Simulation summary

orthorhombic Ir₆CoGa₅ (space group Immm), (0 0 1) surface, film 6.4 angstroms in thickness; DFT (PBEsol) (remark: doubtful); mean density of states in a window of roughly ±0.2 eV centred on EF 0.986 states/eV per atom; largest local magnetic moment (spin contribution) 0.193 Bohr magnetons
Ca₃PtAl₃Sn₂, film, in (101̄0) orientation,, slab thickness of about 12 Å, indexed in the ordered cell, Ca atoms nearest the surface replaced with Mg; DFT (PBEsol); workfunction 4.20 eV
tetragonal Hf₃MnIr₂ (space group P4/mmm), neutral vacancy on the Mn sublattice, 24-atom supercell; HSE03; mean density of states in a window of roughly ±0.4 eV centred on EF 0.380 states/eV per atom
W2S5O (space group I4/mmm); r2SCAN meta-GGA; formation energy per atom -0.37 eV per atom
orthorhombic VPd₅ (space group Cmmm), (0 1 0) surface, film 11.4 angstroms in thickness; r2SCAN+rVV10; mean density of states in a window of roughly ±0.2 eV centred on EF 0.958 states/eV per atom; near-EF spin polarization 37.61 %; largest local magnetic moment (spin contribution) 1.508 Bohr magnetons
monoclinic CaMnGe₂O₇ (space group C2), neutral vacancy on the O sublattice (site 2 of 4), 33-atom supercell; DD-PBE0; calculated widest DOS gap near the Fermi level EF 2.218 eV; calculated highest occupied to lowest unoccupied eigenvalue gap 2.218 eV; net magnetic moment of the simulation cell (spin only) 9 Bohr magnetons; largest local magnetic moment (spin contribution) 3.349 Bohr magnetons
B2 TiRu (space group Pm-3m), Na substituting for Ti, 1 in 16; HSE06 hybrid DFT (remark: doubtful: it includes the strain energy of another functional's geometry); energy of substitution 4.16 eV
rhombohedral InGa₅AlAs₇ (space group R3m), neutral vacancy on the As sublattice (site 5 of 7), 42-atom supercell; r2SCAN meta-GGA; mean outward NN displacement Δr around the defect -0.298 angstrom; max. displacement of host atoms 0.501 angstrom
tetragonal LaScPd₆ (space group P4/mmm), neutral vacancy on the La sublattice, 32-atom supercell; r2SCAN meta-GGA; mean outward NN displacement Δr around the defect -0.098 angstrom; max. displacement of host atoms 0.180 angstrom
hexagonal WAl₅ (space group P6₃22), Cr dopant on a W site, 1-in-6 replacement; AM05 (remark: doubtful: it includes the strain energy of another functional's geometry); energy of substitution 0.40 eV
trigonal AlB₅P₄As₂ (space group P3m1); TASK; calculated widest DOS gap near the Fermi level EF 0.712 eV; calculated highest occupied to lowest unoccupied eigenvalue gap 0.712 eV
YB2C (space group Pbam), (100) surface, 6.7 Å film; DFT-LDA; mean density of states in a window of roughly ±0.2 eV centred on EF 0.236 states/eV per atom
L12 PtNi₃, (3 1 1) surface, film 6.5 angstroms in thickness; DFT (PBEsol); mean density of states in a window of roughly ±0.2 eV centred on EF 1.605 states/eV per atom; near-EF spin polarization -69.37 %; largest local magnetic moment (spin contribution) 0.828 Bohr magnetons
tetragonal MgZr₂Au₃ (space group P4/mmm), (1 0 1) surface, film 11.9 angstroms in thickness; HSE06 hybrid DFT; mean density of states in a window of roughly ±0.2 eV centred on EF 0.630 states/eV per atom
ScAuZnAl, film, in (110) orientation,, thickness of about 9 Å, with substitution of the outermost Zn by Cd; HISS+SOC; workfunction 4.15 eV
wolframite-type ScTaO₄ (space group P2/c); HSE06 hybrid DFT; calculated widest DOS gap near the Fermi level EF 5.792 eV; calculated highest occupied to lowest unoccupied eigenvalue gap 5.792 eV